Crystal, Symmetry, Method, Result
orthorhombic Ca2NiRuSn4, Amm2, r²SCAN, DOS(EF) (with SOC) 0.37 per eV per atom
trigonal AcPaHfS6, P-31c, r2SCAN+rVV10, 5d-projected electron count per Hf site in the occupied bands 2.5; 3p-projected electron count per S site in the occupied bands 4.5; occupied S 3p band centre relative to the VBM -1.65 eV